Formula & Case & Theory & Remark & Removal energy (at the easiest site found, with any ligands taken from the surface) [eV] \\
\hline
Si(100)-(2×1), with one Br on each dimer atom, after replacing 6.8 Br per nm² by F & removal of one surface atom as SiF2(g), 1.18 nm² cell & rev-vdW-DF2//r2SCAN+rVV10 & not checked against measurements; an upper bound & 4.12 \\
rearranged form of hydroxylated tetragonal SrTiO3(001), SrO-ended, with OH that bridge two Sr and lattice OH, after adsorbing 3.3 HCl per nm² & removal of one surface atom as H2O(g), 1.21 nm² cell & rev-vdW-DF2//r2SCAN+rVV10 & not checked against measurements; a rebuilt layer, which a real surface needn't reach; an upper bound & 0.74 \\
H-terminated Ge(100)-(2×1), one H per dimer atom, after substituting Br for 4.7 H per nm² & removal of one surface atom as GeBr(g), 1.28 nm² slab cell & rev-vdW-DF2//r2SCAN+rVV10 & not checked against measurements; an upper bound & 3.97 \\
HF-covered 4H-SiC(112̄0) (7.5 HF per nm², starting from the bare surface) & removal of one surface atom as CF4(g), 1.07 nm² slab cell & r2SCAN+rVV10 & not checked against measurements; an upper bound & 14.11 \\